First-principles data

Task: estimate the r2SCAN+rVV10 result for a free-standing (0001) film of 6 cation layers cut from wurtzite (P63mc) ZnO (2×2 cell, with 2 × (F⁻ added on the positive face and H⁺ added on the negative face) per 36 Å² cell) (remark: not checked against measurements).
Answer: ⟨q_Bader⟩ of cations in cation layer 1 (numbered from the surface that P points to) 1.32 e, ⟨q_Bader⟩ of cations in cation layer 2 (numbered from the surface that P points to) 1.27 e, ⟨q_Bader⟩ of cations in cation layer 3 (numbered from the surface that P points to) 1.27 e, ⟨q_Bader⟩ of cations in cation layer 4 (numbered from the surface that P points to) 1.27 e, ⟨q_Bader⟩ of cations in cation layer 5 (numbered from the surface that P points to) 1.27 e and ⟨q_Bader⟩ of cations in cation layer 6 (numbered from the surface that P points to) 1.26 e

Q: What does r2SCAN+rVV10 give for an m-Hf0.5Zr0.5O2 (001) slab in vacuum (P21/c, 6 cation layers) (Hf and Zr in alternate planes, 1×2 cell, bare) (remark: not checked against measurements)?
A: The ⟨q_Bader⟩ of cations in cation layer 1 (surface layer = 1, average of both faces) is 2.58 e, the ⟨q_Bader⟩ of cations in cation layer 2 (surface layer = 1, average of both faces) is 2.66 e and the ⟨q_Bader⟩ of cations in cation layer 3 (surface layer = 1, average of both faces) is 2.66 e.

Q: What does r2SCAN+rVV10 give for a free-standing (100) film of 4 cation layers cut from body-centred tetragonal (P42/mnm) AlN (indexed on a 5.3 × 5.3 × 3.1 Å cell, bare) (remark: not checked against measurements)?
A: The ⟨q_Bader⟩ of cations in cation layer 1 (surface layer = 1, average of both faces) is 2.39 e and the ⟨q_Bader⟩ of cations in cation layer 2 (surface layer = 1, average of both faces) is 2.42 e.

Q: What does r2SCAN+rVV10 give for an isolated slab with 6 metal-atom layers built from bulk P42/nmc HfO2 in the (110) orientation (indexed on a 3.6 × 3.6 × 5.2 Å cell, 2×1 cell, bare, held to its symmetry) (remark: not checked against measurements; keeps its phase only while its symmetry is held)?
A: The ⟨q_Bader⟩ of cations in cation layer 1 (surface layer = 1, average of both faces) is 2.59 e, the ⟨q_Bader⟩ of cations in cation layer 2 (surface layer = 1, average of both faces) is 2.67 e and the ⟨q_Bader⟩ of cations in cation layer 3 (surface layer = 1, average of both faces) is 2.66 e.

Q: What does r2SCAN+rVV10 give for a free-standing brookite TiO2(111) slab with 5 cation layers (indexed on a 9.2 × 5.4 × 5.1 Å cell, bare) (remark: not checked against measurements)?
A: The ⟨q_Bader⟩ of cations in cation layer 1 (surface layer = 1, average of both faces) is 2.29 e, the ⟨q_Bader⟩ of cations in cation layer 2 (surface layer = 1, average of both faces) is 2.34 e and the ⟨q_Bader⟩ of cations in cation layer 3 (surface layer = 1, average of both faces) is 2.35 e.

Q: What does r2SCAN+rVV10 give for an m-ZrO2 (100) slab in vacuum (P21/c, 6 cation layers) (with 2 H2O taken up on each face per 28 Å² cell) (remark: not checked against measurements)?
A: The ⟨q_Bader⟩ of cations in cation layer 1 (surface layer = 1, average of both faces) is 2.67 e, the ⟨q_Bader⟩ of cations in cation layer 2 (surface layer = 1, average of both faces) is 2.67 e and the ⟨q_Bader⟩ of cations in cation layer 3 (surface layer = 1, average of both faces) is 2.67 e.

Q: What does r2SCAN+rVV10 give for a free-standing α-Ga2O3(01-12) thin film (corundum, R-3c, 6 cation layers) (indexed on a 5.0 × 5.0 × 13.4 Å cell, bare) (remark: not checked against measurements)?
A: The ⟨q_Bader⟩ of cations in cation layer 1 (surface layer = 1, average of both faces) is 1.92 e, the ⟨q_Bader⟩ of cations in cation layer 2 (surface layer = 1, average of both faces) is 1.96 e and the ⟨q_Bader⟩ of cations in cation layer 3 (surface layer = 1, average of both faces) is 1.98 e.

Task: estimate the r2SCAN+rVV10 result for a free-standing α-PbO2-type (Pbcn) GeO2(100) slab with 6 cation layers (indexed on a 4.3 × 5.3 × 4.8 Å cell, bare) (remark: not checked against measurements).
Answer: ⟨q_Bader⟩ of cations in cation layer 1 (surface layer = 1, average of both faces) 2.46 e, ⟨q_Bader⟩ of cations in cation layer 2 (surface layer = 1, average of both faces) 2.58 e and ⟨q_Bader⟩ of cations in cation layer 3 (surface layer = 1, average of both faces) 2.58 e

Task: estimate the r2SCAN+rVV10 result for a free-standing (100) film of 4 cation layers cut from θ (C2/m) Al2O3 (indexed on a 11.8 × 2.9 × 5.6 Å cell, bare) (remark: not checked against measurements).
Answer: ⟨q_Bader⟩ of cations in cation layer 1 (surface layer = 1, average of both faces) 2.50 e and ⟨q_Bader⟩ of cations in cation layer 2 (surface layer = 1, average of both faces) 2.51 e